Calculated properties

β-Si3N4(0001) with 6.0 NH2 and 6.0 NH per nm², surface N atom (bonded to 2 H and 2 Si; donating 2 H bonds to N; 1.4 Å below the adsorbate-free surface's top heavy atom) beside the adsorbed product of the step N-MoCl4* + N2H4 → N-MoCl3(NHNH2)* + HCl (earlier: MoCl5 binds at N-H and loses Cl as HCl), coverage 0.67 per nm² / r2SCAN+rVV10 (remark: the product may have lower forms) / length of the N–H bond: 1.05 Å / d_min(N–Si): 1.80 Å / max. N-Si bond distance: 1.82 Å / shortest H···N distance as hydrogen-bond donor: 1.75 Å